Simulation summary

| compound | symmetry | case | measured | method | remark | result |
|---|---|---|---|---|---|---|
| La3GeS2 | P-3m1, no. 164 | Bi at the Ge position, 1 in 4 | - | r2SCAN+SOC | - | D(E) averaged from about 0.4 eV below to about 0.4 eV above EF 0.422 states/eV per atom |
| lead(II) zirconate | Pbam, no. 55 | S at the O position (site 5 of 5), 1 in 24 | - | DFT-HSE06 | doubtful | ΔE_sub 2.80 eV |
| TaZn8(1 0 0) surface | I4/mmm, no. 139 | 4.1 Å film | - | DFT-r2SCAN | - | work function φ 4.33 eV |
| Cs4SnPb3Br12 | I4/m, no. 87 | - | - | MACE-MPA-0 (machine-learned potential) | - | formation energy -1.45 eV per atom |
| K2Li2SSe | P4mm | P substituting for S, 1 in 4 | - | DFT-PBEsol | - | ΔE_sub 3.30 eV |
| B2 CoAl | Pm-3m | - | - | EAM (force field) | - | atomic volume 13.1 A^3/atom |
| Li2MnSnSe4 | I-4, no. 82 | Ag at the Mn position, 1 in 4 | undoped Li2MnSnSe4 (orthorhombic): band gap = 2.03 eV | DFT-HSE06 | - | computed largest gap near EF 1.897 eV; computed energy of the lowest unoccupied state relative to the highest occupied state 0.000 eV; largest atomic spin magnetic moment 4.466 μB |
| Ir2Rh(0 0 1) surface | I4/mmm, no. 139 | 11.4 Å film | - | MS0 | - | D(E) averaged from about 0.2 eV below to about 0.2 eV above EF 1.114 states/eV per atom |
| Ca3Mg2Ag | P4/mmm, no. 123 | In at the Mg position, 1 in 8 | - | vdW-DF-cx | doubtful: it includes the strain energy of another functional's geometry | ΔE_sub -0.97 eV |
| BaFe2Si2(1 0 1) surface | I4/mmm, no. 139 | 3.8 Å film | - | DFT (LDA) | - | magnetic moment 0.72 Bohr magnetons per atom |
| Y3Al2 | P4/mbm, no. 127 | neutral H in an interstitial position, 30-atom cell | - | DFT-HSE06 | - | D(E) averaged from about 0.4 eV below to about 0.4 eV above EF 0.742 states/eV per atom |
| Ag4Al3 | Immm | (100) surface, 6.1 Å film | - | DFT-r2SCAN | - | surface energy per unit area 1.05 J/m2 |